DFT results

With DD-PBE0 on HSE06 geometries, we obtain for a defect pair of a B-on-Ga substitution and an As-on-N substitution in gallium nitride (charge +1, spin 1/2, about Cs symmetry, nucleus: Ga with 4 N at 1.93 to 2.01 Å, 4.77 Å from the atom with the most spin, mean of 2 alike) an e²qQ/h for ⁶⁹Ga of 18.2 MHz and a N↑ − N↓ in the atom's Voronoi cell of 0.010 electrons. Calculations on a Hg-on-Ga substitution in monoclinic gallium(III) oxide (charge 0, spin 1/2, on the Ga site with 6 O at a mean 2.00 Å, about C1 symmetry, nucleus: Ga with 6 O at 1.94 to 2.04 Å, 3.13 Å from the atom with the most spin) with DD-PBE0 on HSE06 geometries yield an e²qQ/h for ⁶⁹Ga of -6.76 MHz and a N↑ − N↓ in the atom's Voronoi cell of -0.001 electrons.